Simulation summary

r2SCAN+rVV10 predicts that perovskite BaTiO3 with 1 Si for Ti in 8 formula units (stress-free, space group Cm) (remark: not checked against measurements; functionals give different forms of the perovskite cell) has a largest displacement of Ti from its ideal site of 0.32 Å, an effective coordination number of Si of 3.9 and a largest displacement of Si from its ideal site of 0.54 Å.